DFT results

HP2-silicon disulfide / optB88-vdW (remark: doubtful: it includes the strain energy of another functional's geometry) / E_form -0.76 eV per atom [expt.: SiS2 (Ibam): formation enthalpy = -250.6 kJ/mol (298 K)]
Sc-Ni-Cu compound Sc₄NiCu₃ (P4/mmm, #123) / r2SCAN / cell volume per atom 16.6 Å³/atom
Sc-Ag-Al compound Sc₂AgAl₂ (P4/mbm, #127), gold-for-silver substitution, substitution level 1/6 / HSE06 / substitutional energy -1.18 eV
Sn₄S₆SeTe (Cm, #8), indium-for-tin substitution (next to 5 S and 1 Te), substitution level 1/8 / HSE06 (remark: doubtful: it includes the strain energy of another functional's geometry) / substitutional energy 0.36 eV
In₂VO₅ (indium vanadium oxide) (Cmcm, #63), (001) face, film thickness 10.3 Å / MVS / valence band maximum below the vacuum level 4.65 eV
MnRu7Si4 (Cm), middle pair / PBEsol / a-axis length 10.54 Å / unit-cell edge length b 7.882 Å / c 9.065 Å / minimum Mn–Mn separation 3.837 Å
Ta3NbW2Ru2 (Pmm2), neutral Nb-on-W antisite, 32-atom cell / r2SCAN+SOC / electronic DOS in a window of about ±0.4 eV centered on the Fermi energy 0.493 states/eV per atom
Cr₂In₄Se₇S (Cm, #8) / PBEsol / electronic DOS in a window of about ±0.4 eV centered on the Fermi energy 0.295 states/eV per atom / spin polarisation near the Fermi level -0.46 % / maximum local spin moment 2.952 μ_B / formation energy referenced to the Imma phases of CrIn₂Se₄ and CrIn₂S₄ 4.225 meV/atom
(010)-oriented SrPS₄ surface (P1̄, #2), film thickness 12.7 Å / HSE06 / surface energy 0.15 J/m²
Pt₂Si₃ (platinum silicide) (P6₃/mmc, #194), cadmium-for-platinum substitution, substitution level 1/12 / PBEsol / electronic DOS in a window of about ±0.4 eV centered on the Fermi energy 0.289 states/eV per atom
Y₅CS₅ (P1̄, #2), neutral carbon self-interstitial, periodic cell with 33 atoms / r2SCAN+SOC / electronic DOS in a window of about ±0.4 eV centered on the Fermi energy 0.138 states/eV per atom
Pt-Ag compound Pt₃Ag₂ (I4/mmm, #139), (101) face, film thickness 8.3 Å / GAM (remark: doubtful: it includes the strain energy of another functional's geometry) / surface energy 1.19 J/m²
Hf-Fe-Rh-Al compound HfFeRhAl, slab model of the (110) surface, ≈9 Å thick, Al → Tl substitution at the outermost Al sites / PBEsol / electronic DOS in a window of about ±0.2 eV centered on the Fermi energy 0.782 states/eV per atom / spin polarisation near the Fermi level -50.94 % / maximum local spin moment 1.446 μ_B
Li₃BrI₂ (Imm2, #44) / PBEsol / minimum optical phonon frequency ω_min at the Γ point (imaginary modes negative) 38.80 cm⁻¹
CuGa4AlO8 (F-43m), neutral Ga vacancy, 28-atom cell / r2SCAN+rVV10 (remark: doubtful: a missing or small moment may come from starting with too little spin, or none) / electronic DOS in a window of about ±0.4 eV centered on the Fermi energy 0.411 states/eV per atom
La-Pd-Ga-Al compound La₂Pd₄Ga₃Al (P4̄m2, #115), neutral missing palladium atom (site 3 of 3), periodic cell with 30 atoms / PBEsol / electronic DOS in a window of about ±0.4 eV centered on the Fermi energy 0.710 states/eV per atom